DFT results

r2SCAN+rVV10 run on hexagonal RbY21Ni14Si14Cl14 (P-6, hexagonal) finished: elastic shear modulus = 16 GPa, Young's modulus (Y) = 39 GPa